Formula  Symmetry  System  Theory  Remark  Result
O interstitial defect in amorphous InGaZnO4, cooling rate = 3 K/ps  -  at a site where it rests at charge 0 as a peroxide ion, with O bonded to Ga at 1.98 Å, In at 2.39 Å, In at 2.48 Å, and O bonded to Zn at 2.09 Å, Zn at 2.12 Å, Ga at 2.13 Å  DFT-r2SCAN  a learned potential made the glass; not checked against measurements, and a related check on crystals missed; a single hole may be bound too weakly; one site in one model; includes a lasting rearrangement of the glass  E_CBM - E(−1/−2) 0.87 eV; E(−1/−2) - E_VBM 0.67 eV
Mo  Im-3m  uniaxial tension along [111] superimposed on a constant hydrostatic pressure of 8 GPa, other stress components relaxed, stress and strain relative to the hydrostatic state  RPBE  -  true stress at 15% elongation 26.2 GPa; true stress at 17.5% elongation 28.8 GPa; true stress at 20% elongation 31.1 GPa; true stress at 22.5% elongation 32.4 GPa; true stress at 25% elongation 32.0 GPa; true stress at 27.5% elongation 31.3 GPa